Computed values

- TiS2 (P-3m1), sheet, 3 layers: PBE+D3(BJ) average nearest-neighbor distance 2.412 Å, out-of-plane distance between the outermost atoms 14.02 Å, average layer spacing d_avg 5.575 Å
- C14 TaCo2(10-10) surface, slab thickness = 4.1 Å: DFT (PBE) average nearest-neighbor distance 2.418 Å, film thickness measured between the outermost atomic centers 2.796 Å, shortest interatomic distance 2.305 Å
- Ga2AlSbAs2 (P3m1), (11-20) surface, 4.1 Å film: DFT (PBEsol) average nearest-neighbor distance 2.437 Å, film thickness measured between the outermost atomic centers 2.938 Å, shortest interatomic distance 2.399 Å
- ordered Ga0.5Al0.5P0.5Sb0.5(11-20) surface (R3m), slab thickness = 6.2 Å: DFT (PBE) average nearest-neighbor distance 2.449 Å, film thickness measured between the outermost atomic centers 4.971 Å, shortest interatomic distance 2.338 Å
- Ti, (0001)-cut slab, ~12 Å thick, outermost Ti replaced by Ta: DFT (PBEsol) average nearest-neighbor distance 2.622 Å, out-of-plane distance between the outermost atoms 10.81 Å, nearest-neighbor distance between a substituted site and the rest of the film 2.609 Å
- HfSi2C3 (Cmc21), (110) surface, 14.9 Å film: r2SCAN meta-GGA average nearest-neighbor distance 1.902 Å, film thickness measured between the outermost atomic centers 13.39 Å, shortest interatomic distance 1.777 Å
- HfPtSi2(100) surface (Pmn21), slab thickness = 8.2 Å: DFT (PBE) average nearest-neighbor distance 2.549 Å, film thickness measured between the outermost atomic centers 6.429 Å, shortest interatomic distance 2.484 Å
- TiPdGe(10-10) surface (P-62m), slab thickness = 3.8 Å: DFT (PBEsol) average nearest-neighbor distance 2.540 Å, film thickness measured between the outermost atomic centers 2.482 Å, shortest interatomic distance 2.494 Å
- ordered Zr0.5Ti0.5Si, (100)-cut slab, ~10 Å thick, indexed on the ordered crystal's axes, outermost Zr replaced by Ta: DFT (PBEsol) average nearest-neighbor distance 2.549 Å, out-of-plane distance between the outermost atoms 8.596 Å, nearest-neighbor distance between a substituted site and the rest of the film 2.530 Å
- GaGeTe (R-3m), sheet, 2 layers: PBE+D3(BJ) average nearest-neighbor distance 2.521 Å, out-of-plane distance between the outermost atoms 19.80 Å, average layer spacing d_avg 11.55 Å
- HfWN2(10-10) surface (P-3m1), slab thickness = 5.0 Å: DFT (PBEsol) average nearest-neighbor distance 2.087 Å, film thickness measured between the outermost atomic centers 3.540 Å, shortest interatomic distance 2.059 Å
- Ni3Al2Sb2(010) surface (Cm), slab thickness = 3.9 Å: DFT (PBE) average nearest-neighbor distance 2.421 Å, film thickness measured between the outermost atomic centers 2.992 Å, shortest interatomic distance 2.342 Å